Computed values

monoclinic hafnium oxide (#14), complex formed by the H interstitial and the H interstitial, charge -1, spin 1/2, about Ci symmetry, nucleus: H with 1 H at 0.84 Å and 2 Hf at 2.05 to 2.48 Å, part of the defect and with the most spin, mean of 2 alike by DFT-HSE06 (remark: this charge is never the stable one) => principal ¹H hyperfine value (smallest in size) 121 MHz, principal ¹H hyperfine value (middle in size) 125 MHz, principal ¹H hyperfine value (largest in size) 166 MHz